When the protonolysis reaction SiCl(CH3)3(g) + HI(g) → SiI(CH3)3(g) + HCl(g) is calculated with PBE0-D3(BJ)//ωB97X-D3(BJ) (remark: the same calculation in ωB97M-V missed its lab check on activation energies), the enthalpy of activation at 298 K (singlet pathway, from separated reactants) is 136.3 kJ/mol.
We ran r²SCAN-D4//PBE0-D3(BJ) on the gas-phase reaction TeH(OEt) → Te + EtOH (remark: not checked against measurements; the products need a change of spin) and found that its ΔH^‡(298 K), single step is 144.8 kJ/mol.
When the gas-phase protolysis Ir(EtCp)(cod) + HCOOH → Ir(HCOO)(cod) + EtCpH (EtCpH: 1-ethylcyclopentadiene, cod: 1,5-cyclooctadiene) is calculated with r²SCAN-D4//ωB97X-D3(BJ) (remark: the same calculation in ωB97M-V missed its lab check on activation energies; the saddle lies below the separated products), the enthalpy of activation at 298 K (singlet pathway, from separated reactants) is 59.0 kJ/mol.
We ran PBE0-D3(BJ)//ωB97X-D3(BJ) on the protonolysis reaction Al(CH3)3(g) + CH3OH(g) → Al(CH3O)(CH3)2(g) + CH4(g) (remark: the same calculation in ωB97M-V missed its lab check on activation energies) and found that its enthalpy of activation at 298 K (singlet pathway, from separated reactants) is -29.2 kJ/mol.
We ran ωB97M-V//PBE0-D3(BJ) on the gas-phase reaction Ti(CH3CH(CH3)O)4 → Ti(CH3CH(CH2)O)(CH3CH(CH3)O)2 + CH3CH(CH3)OH (remark: this method missed its lab check on main-group barriers; the saddle lies below the separated products) and found that its ΔH‡_298 (single step) is 201.4 kJ/mol.
We ran PBE0-D3(BJ)//ωB97X-D3(BJ) on the oxidative addition reaction Ir(acac)(CO) + CH3OH → IrH(CH3O)(acac)(CO) in the gas phase (acac: acetylacetonate) (remark: the same calculation in ωB97M-V missed its lab check on activation energies) and found that its enthalpy of activation at 298 K (singlet pathway, from separated reactants) is -55.6 kJ/mol.
When the gas-phase reaction SiMe3(NHMe) → SiHMe3 + HN=CH2 is calculated with ωB97M-V//PBE0-D3(BJ) (remark: not checked against measurements), the ΔH^‡(298 K), single step is 336.8 kJ/mol, the single-step Gibbs free energy barrier at 298 K and 1 bar is 344 kJ/mol, the single-step Gibbs free energy barrier at 500 K and 1 bar is 348 kJ/mol and the single-step Gibbs free energy barrier at 700 K and 1 bar is 351 kJ/mol.
When the gas-phase reaction Pt(MeCp)Me3 + NH3 → PtMe3(NH2) + MeCpH is calculated with r²SCAN-D4//PBE0-D3(BJ) (remark: not checked against measurements; the saddle lies below the separated products; the barrier from the reactants' complex may be much higher), the enthalpy of activation, ΔH‡, at T = 298 K for a single step, with separated reactants as the zero of enthalpy is 93.1 kJ/mol.